Task: estimate the PBE result for SrZnAsI [Pmm2] (remark: doubtful).
Answer: hole mass (harmonic mean over directions) 2.286 m_e

Q: What does LAK give for Hf3SnO8 [P2/m] (at p = 3 GPa)?
A: The hole mass (harmonic mean over directions) is 1.795 m_e.

Task: estimate the WC result for YLuSi2O7 [C2/m] (remark: doubtful).
Answer: hole mass (harmonic mean over directions) 2.774 m_e

Q: What does PBEsol give for CdZn4S4Se [R3m]?
A: The hole mass (harmonic mean over directions) is 0.345 m_e.

Task: estimate the PBE result for MgZn2O3 [Imm2] (ε_[010] = +1%, uniaxial) (remark: doubtful).
Answer: hole mass (harmonic mean over directions) 0.657 m_e

Q: What does PBE give for magnesium silicon nitride (MgSiN2) [R3m] (biaxial ε_∥ = +1.5%, (0001) plane) (remark: doubtful)?
A: The hole mass (harmonic mean over directions) is 0.856 m_e.

Task: estimate the PBE result for Lu2Ge2O5 [P-3m1] (at p = 3 GPa) (remark: doubtful).
Answer: hole mass (harmonic mean over directions) 1.563 m_e

Task: estimate the revTPSS result for tetragonal potassium hexafluoroantimonate [P42/mcm] (at p = 5 GPa).
Answer: hole mass (harmonic mean over directions) 4.828 m_e

Q: What does PBE give for BeTe [F-43m]?
A: The hole mass (harmonic mean over directions) is 0.284 m_e.

Q: What does vdW-DF-cx give for Mg2SiGeO6 [R3]?
A: The hole mass (harmonic mean over directions) is 2.215 m_e.

Task: estimate the PBE result for Cs4BiTaCl12 [P-3m1].
Answer: hole mass (harmonic mean over directions) 3.152 m_e

Task: estimate the rev-vdW-DF2 result for Sn2SSe [Pmn21] (+1% [001] uniaxial strain, lateral dimensions fixed).
Answer: hole mass (harmonic mean over directions) 0.261 m_e, energy relative to the unstrained cell 0.258 meV/atom and uniaxial stress, positive in tension 0.365 GPa

Task: estimate the PBEsol result for ZnHgS2 [P-4m2].
Answer: hole mass (harmonic mean over directions) 0.159 m_e, shear modulus (Hill average) 23.16 GPa, Young's modulus (Hill average) 62.49 GPa, elastic constant C11 105.8 GPa and elastic constant C12 39.47 GPa

Q: What does PBE give for InGa2AlO6 [R3] (biaxial ε_∥ = +2.4%, (0001) plane) (remark: doubtful)?
A: The hole mass (harmonic mean over directions) is 1.719 m_e.

Q: What does PBE+D3(BJ) give for In4Se3S [P3m1]?
A: The hole mass (harmonic mean over directions) is 0.146 m_e.

Q: What does revTPSS give for BaPbSn2O6 [P4/mmm] (remark: doubtful)?
A: The hole mass (harmonic mean over directions) is 1.421 m_e.

Task: estimate the PBE+D3(BJ) result for titanium tetrachloride (TiCl4) [P2/c] (remark: doubtful).
Answer: hole mass (harmonic mean over directions) 1.326 m_e

Task: estimate the PBE+rVV10L result for SnZnO2 [P21/m].
Answer: hole mass (harmonic mean over directions) 1.370 m_e

Task: estimate the PBEsol result for Zn2SeTe [P3m1].
Answer: hole mass (harmonic mean over directions) 0.204 m_e, shear modulus (Hill average) 25.17 GPa, Young's modulus (Hill average) 65.71 GPa, elastic constant C11 91.23 GPa and elastic constant C12 41.64 GPa

Q: What does PBEsol give for beta-quartz silica (remark: doubtful)?
A: The hole mass (harmonic mean over directions) is 2.970 m_e.

Q: What does PBEsol give for Ruddlesden-Popper Sr2TiO4 [I4/mmm]?
A: The hole mass (harmonic mean over directions) is 1.471 m_e.

Task: estimate the LDA result for Si2GeN4 [P21/m] (+2% uniaxial strain along [100], other dimensions held).
Answer: hole mass (harmonic mean over directions) 1.176 m_e, energy relative to the unstrained cell 4.729 meV/atom and uniaxial stress, positive in tension 7.152 GPa

Task: estimate the PBEsol result for monoclinic ZrO2 [P21/c] (-4.5% biaxial strain in the (001) plane, other dimensions held) (remark: doubtful).
Answer: hole mass (harmonic mean over directions) 1.903 m_e

Task: estimate the PBEsol result for AlGaO3 [Pnma].
Answer: hole mass (harmonic mean over directions) 1.620 m_e

Task: estimate the PW91 result for a free-standing 2D crystal of chromium sulfide bromide (CrSBr).
Answer: hole mass (harmonic mean over directions) 0.476 m_e and largest spin moment on one atom 2.759 μB

Task: estimate the PBEsol result for InGaAl2O6 [R3] (biaxial ε_∥ = -2.4%, (10-10) plane) (remark: doubtful).
Answer: hole mass (harmonic mean over directions) 1.691 m_e

Q: What does PBE give for GaAl6As7 [R3m] (+2.25% shear strain between [0001] and [1-100])?
A: The hole mass (harmonic mean over directions) is 0.209 m_e, the energy relative to the unstrained cell is 1.335 meV/atom and the shear stress is 0.812 GPa.

Task: estimate the PBEsol result for BaCaTi2O6 [P4/mmm] (remark: doubtful).
Answer: hole mass (harmonic mean over directions) 1.142 m_e

Task: estimate the r²SCAN result for SMoO6 [P4212].
Answer: hole mass (harmonic mean over directions) 0.615 m_e

Q: What does PBEsol give for Ga4Cl7 [R-3m] (at p = 6 GPa)?
A: The hole mass (harmonic mean over directions) is 1.431 m_e.

Task: estimate the PBEsol result for HgMnTe2 [Cm].
Answer: hole mass (harmonic mean over directions) 0.422 m_e and largest spin moment on one atom 3.981 μB

Q: What does PBEsol give for a free-standing 2D crystal of W2MoS6?
A: The hole mass (harmonic mean over directions) is 0.460 m_e.